{"formula": "monoclinic MnSb2S4", "xc": "r2SCAN+rVV10", "crystallographic density Dx [g cm⁻³]": 4.01, "E_compound − E_competing phases [meV per atom]": 69, "cohesive energy of the solid [eV/atom]": 3.53, "observed": "MnSb2S4 (Pnma): density 4.512 g/cm³ (single crystal, 295 K, X-ray density, single-crystal X-ray diffraction)"}
{"formula": "zinc-blende ZnSe", "xc": "r²SCAN", "crystallographic density Dx [g cm⁻³]": 5.27, "cohesive energy of the solid [eV/atom]": 2.85, "observed": "density 5.27 g/cm³ (300 K), cohesive energy 2.58 eV per atom (heats of formation)"}
{"formula": "GaBaSiH", "sg": "P3m1, no. 156", "xc": "r²SCAN", "crystallographic density Dx [g cm⁻³]": 4.72, "E_compound − E_competing phases [meV per atom]": -10, "cohesive energy of the solid [eV/atom]": 3.50}
{"formula": "Na4Rh9Tl2Pb5", "sg": "P6/mmm", "case": "no spin", "xc": "r²SCAN", "crystallographic density Dx [g cm⁻³]": 10.74, "cohesive energy of the solid [eV/atom]": 3.63, "total DOS at the Fermi energy [per eV per atom]": 0.63}
{"formula": "CsCl", "sg": "P6_3/mmc, no. 194", "xc": "GGA-PBE", "crystallographic density Dx [g cm⁻³]": 2.58, "E_compound − E_competing phases [meV per atom]": 37, "cohesive energy of the solid [eV/atom]": 3.05, "observed": "CsCl (CsCl structure, Pm-3m): density 3.988 g/cm³ (298 K, X-ray density, X-ray diffraction); CsCl (Pm-3m): cohesive energy 648 kJ/mol (heats of formation)"}
{"formula": "Co2B", "sg": "P6_222, no. 180", "xc": "r²SCAN", "crystallographic density Dx [g cm⁻³]": 8.29, "E_compound − E_competing phases [meV per atom]": 9, "cohesive energy of the solid [eV/atom]": 5.40, "total DOS at the Fermi energy [per eV per atom]": 0.71, "observed": "Co2B (I4/mcm): density 8100 kg/m³"}
{"formula": "Sn2Mo", "sg": "P6_222, no. 180", "xc": "r²SCAN", "crystallographic density Dx [g cm⁻³]": 8.86, "E_compound − E_competing phases [meV per atom]": 61, "cohesive energy of the solid [eV/atom]": 3.99, "total DOS at the Fermi energy [per eV per atom]": 0.40}
{"formula": "Bi2O2S", "sg": "Pnma", "xc": "r2SCAN+D4", "crystallographic density Dx [g cm⁻³]": 9.04, "E_compound − E_competing phases [meV per atom]": -37}
{"formula": "ZnBaPF", "sg": "P4/nmm, no. 129", "xc": "r²SCAN", "crystallographic density Dx [g cm⁻³]": 5.15, "E_compound − E_competing phases [meV per atom]": -14, "cohesive energy of the solid [eV/atom]": 4.05}
{"formula": "PaSr2N2", "sg": "P-3m1, no. 164", "xc": "vdW-DF-cx", "crystallographic density Dx [g cm⁻³]": 6.66, "total DOS at the Fermi energy [per eV per atom]": 0.806}
{"formula": "Na6O5S2", "sg": "F-43m, no. 216", "xc": "r²SCAN", "crystallographic density Dx [g cm⁻³]": 2.26, "E_compound − E_competing phases [meV per atom]": 76, "cohesive energy of the solid [eV/atom]": 3.64}
{"formula": "PaCs3O4", "sg": "Pmmm, no. 47", "xc": "r²SCAN", "crystallographic density Dx [g cm⁻³]": 6.01, "E_compound − E_competing phases [meV per atom]": 40, "cohesive energy of the solid [eV/atom]": 4.98}
{"formula": "Zn3Al2CrO8", "sg": "C2/m", "xc": "r2SCAN+U", "crystallographic density Dx [g cm⁻³]": 5.15, "E_compound − E_competing phases [meV per atom]": 34}
{"formula": "Ir8WTm", "sg": "P4/m, no. 83", "xc": "r²SCAN", "crystallographic density Dx [g cm⁻³]": 20.71, "total DOS at the Fermi energy [per eV per atom]": 0.669}
{"formula": "RbLiMnI4", "sg": "I-4", "xc": "r2SCAN+U", "crystallographic density Dx [g cm⁻³]": 3.63, "E_compound − E_competing phases [meV per atom]": 15}
{"formula": "Y3Li4Si4", "sg": "Immm, no. 71", "xc": "GGA-PBE", "crystallographic density Dx [g cm⁻³]": 3.36, "E_compound − E_competing phases [meV per atom]": 4, "cohesive energy of the solid [eV/atom]": 3.96, "total DOS at the Fermi energy [per eV per atom]": 0.25}
{"formula": "MoK2O4", "sg": "I4_1/a, no. 88", "xc": "r²SCAN", "crystallographic density Dx [g cm⁻³]": 2.75, "E_compound − E_competing phases [meV per atom]": 131, "cohesive energy of the solid [eV/atom]": 4.82, "observed": "MoK2O4 (monoclinic, C2/m): density 3.105 g/cm³ (X-ray powder diffraction)"}
{"formula": "Ni3ScB2", "sg": "P6/mmm, no. 191", "xc": "GGA-PBE", "crystallographic density Dx [g cm⁻³]": 6.38, "E_compound − E_competing phases [meV per atom]": 62, "cohesive energy of the solid [eV/atom]": 5.64, "total DOS at the Fermi energy [per eV per atom]": 0.67}
{"formula": "YbNi2B2C", "sg": "I4/mmm", "xc": "r²SCAN", "crystallographic density Dx [g cm⁻³]": 8.50, "E_compound − E_competing phases [meV per atom]": -45, "cohesive energy of the solid [eV/atom]": 5.73, "total DOS at the Fermi energy [per eV per atom]": 0.45}
{"formula": "Pt3CdO6", "sg": "Cmmm, no. 65", "xc": "r2SCAN+rVV10", "crystallographic density Dx [g cm⁻³]": 11.33, "E_compound − E_competing phases [meV per atom]": -70, "cohesive energy of the solid [eV/atom]": 4.56}
{"formula": "CoCs2O3", "sg": "C2/m, no. 12", "xc": "r2SCAN+rVV10", "crystallographic density Dx [g cm⁻³]": 4.87, "E_compound − E_competing phases [meV per atom]": 35, "cohesive energy of the solid [eV/atom]": 4.00}
{"formula": "pyroxene-type GaBiO3", "xc": "GGA-PBE", "crystallographic density Dx [g cm⁻³]": 7.47, "E_compound − E_competing phases [meV per atom]": 4, "cohesive energy of the solid [eV/atom]": 4.42}
{"formula": "Li2BeBr4", "sg": "I-42m", "xc": "GGA-PBE", "crystallographic density Dx [g cm⁻³]": 2.98, "E_compound − E_competing phases [meV per atom]": 10, "cohesive energy of the solid [eV/atom]": 3.12}
{"formula": "SnTiO3", "sg": "R-3, no. 148", "xc": "GGA-PBE", "crystallographic density Dx [g cm⁻³]": 3.94, "E_compound − E_competing phases [meV per atom]": -9, "cohesive energy of the solid [eV/atom]": 5.91}